Calculations on CeSbTe (P4/nmm, No. 129) with r2SCAN+rVV10 (remark: metallic, and in good metals electrons carry most of the heat) yield a K/μ of 1.58, a longitudinal sound velocity of 3.90 km s⁻¹, a transverse speed of sound of 2.28 km s⁻¹, a Debye sound velocity vD of 2.53 km s⁻¹, a Debye temp. of 243 K and a minimum lattice contribution to the thermal conductivity of 0.49 W/(m·K).